Calculated properties

When HI on Al/Ni-terminated NiAl(110) with 7.5 preadsorbed I atoms/nm² (surface cell area 0.94 nm²) is calculated with r2SCAN+rVV10//rev-vdW-DF2 (remark: the same calculation in rev-vdW-DF2 missed its lab check on clean surfaces), the Ead (negative = bound) is -0.34 eV.
When W diffusion along the (21-31) twin boundary in hcp Ru is calculated with DFT-r2SCAN (remark: this method missed its lab check), the Q = E_f + Em along [-12-1-3] (E_f = 0 if no defect must form) is 3.21 eV, the activation energy including any defect formation (in the plane, perpendicular to [-12-1-3]) is 3.27 eV, the activation energy in the easiest direction minus the bulk value is -2.06 eV and the segregation-corrected activation energy difference, Qgb + E_seg − Q_bulk (easiest direction) is -2.30 eV.
When a t-ZrO2 (112) slab in vacuum (P42/nmc, 8 cation layers) (2 adsorbed H2O per face per 37 Å² surface unit cell, indices based on a 3.6 × 3.6 × 5.2 Å unit cell) is calculated with r2SCAN on r2SCAN+rVV10 geometries (remark: the same calculation in r2SCAN+rVV10 missed its lab check; the bare film is only metastable; it may have no barrier to the lower form; only metastable), the ΔE per adsorbed H2O with respect to the clean film (negative when adsorption is favored) is -1.803 eV.
We ran rev-vdW-DF2 on CCCHCCF2 on Al/Cu-terminated θ-CuAl2(101) (remark: this method missed its lab check) and found that its formation energy (gas-phase references: CH4, HF, H2) is 8.56 eV.